Simulation summary

At the AM05 level, Al5P4Sb (No. 44) (in the Ga5P4Sb lattice) shows a calculated direct gap E_g,dir of 0.486 eV.
According to HSE06, Y2Ir2Cd (Immm) has a calculated bandgap energy of 0.00 eV.
At the PBEsol level, Rb3ScBr6 (No. 148) (remark: without LO-TO splitting) shows a top zone-centre optical mode of 232 cm-1.
According to r2SCAN+rVV10, Ni7Ge (Fm-3m) has a DOS near E_F (about ±0.2 eV) of 0.893 states/eV per atom, a spin polarization near the Fermi level of -61.84 % and a largest atomic spin magnetic moment of 0.850 Bohr magnetons.
According to r2SCAN, Gd3RhZn2 (No. 123) has an elastic constant C13 of 57.46 GPa, an elastic constant C33 of 92.52 GPa, an elastic constant C44 of 27.98 GPa, a largest atomic spin magnetic moment of 7.360 Bohr magnetons, a ν_VRH of 0.329 and a longitudinal wave speed c_L in a polycrystal of 3.547 km/s.
According to r2SCAN, HgMgSe2 (No. 8) (under an applied pressure of 4 GPa) has an a of 13.92 Å, a unit-cell edge length b of 4.225 Å, a unit cell dimension c of 7.177 Å, a density of 6.129 g/cm3, an average nearest-neighbor distance of 2.534 Å and an avg. NN distance at the Mg site (4 neighbors) of 2.511 Å.
According to PBEsol on HSE06 bands with spin–orbit coupling, BeH2 (No. 122) (-1.2% [100] uniaxial strain) has an electron mobility averaged over all directions at 300 K of 203.9 cm²/(V s), a longitudinal electron mobility (parallel to stress, 300 K) of 181.8 cm²/(V s), an electron mobility μ_e at 300 K averaged over directions normal to the stress axis of 214.9 cm²/(V s), a μ_p at 300 K (isotropic average) of 73.07 cm²/(V s), a longitudinal hole mobility μ_h (along the stress, T = 300 K) of 67.75 cm²/(V s) and an average hole mobility perpendicular to the stress at 300 K of 75.74 cm²/(V s).
According to PET-OMat-S (machine-learned potential), LT-TiPtGe (+2% [001] uniaxial strain) has a lowest Γ-point phonon frequency excluding acoustic modes (imaginary reported as negative) of 184.8 cm-1.
At the GAM level, LiOsF6 (P312) shows a bulk modulus B of 28 GPa.
According to HSEsol+SOC, Cs2GeP2 (No. 72) (biaxially strained by -2.4% in the (100) plane) has an average volume per atom of 32.2 Å3/atom.
According to PBEsol, CdZnGaAl2 (No. 107) has a DOS near E_F (about ±0.2 eV) of 0.240 states/eV per atom, a direction-averaged Drude plasma frequency of 7.210 eV, an unscreened plasma energy in the basal plane of 8.134 eV, a c-axis Drude plasma frequency of 4.863 eV, a ρ_0λ averaged over transport directions of 12.02 10⁻¹⁶ Ω m² and an in-plane ρλ product of 9.462 10⁻¹⁶ Ω m².
At the r2SCAN level, VCoGe (No. 194) (biaxially strained by -2.4% in the (0001) plane, cell otherwise fixed) shows a strain-induced change in total energy of 25.69 meV/atom and an avg. in-plane stress (+ = tension) of -14.88 GPa.
At the PBEsol level, RbBa2TaO5 (No. 71) (biaxially strained by -1.6% in the (010) plane) shows a calculated direct gap E_g,dir of 3.556 eV.
At the HSE06 level, Li2Sc2Se3Te (No. 5) shows a calculated bandgap energy of 2.85 eV.
According to r2SCAN+rVV10, ZrWS2Te2 (No. 156) (under an applied pressure of 4 GPa) has an average volume per atom of 22.1 Å3/atom.
According to r2SCAN, Mn6Zn2CN (No. 225) (remark: doubtful: two programs disagree under PBEsol) has an average volume per atom of 12.6 Å3/atom.
Experiment gives BaO (NaCl type, Fm-3m) a smallest direct gap of 3.98 eV (single crystal, 2 K, direct gap at X point). At the DD-RSH-CAM level, NiAs-type BaO (P63/mmc) shows a calculated direct gap E_g,dir of 4.852 eV.
At the HSE06 level, Ga3In2P4Sb (No. 44) shows an average volume per atom of 24.0 Å3/atom.
At the SCAN0 level, RbK3Na4S4 (I4mm) (+5.4% shear strain between [100] and [001]) shows a calculated direct gap E_g,dir of 4.489 eV.
According to r2SCAN+rVV10, Ge2Si7C (No. 160) has a DOS near E_F (about ±0.2 eV) of 0.049 states/eV per atom.
At the Stillinger-Weber (force field) level, Hg2STe (No. 156) shows an average volume per atom of 29.0 Å3/atom.
According to HSE06, LuSnSbO6 (No. 149) has a calculated bandgap energy of 4.72 eV.
At the r2SCAN level, Ti2Pt2NiCuAl2 (No. 115) (-3% [001] uniaxial strain) (remark: without LO-TO splitting) shows a top zone-centre optical mode of 356 cm-1.
According to LDA, hexagonal HgO (+1.6% [0001] uniaxial strain) has a strain-induced change in total energy of 0.544 meV/atom and a uniaxial stress (tension positive) of 0.714 GPa.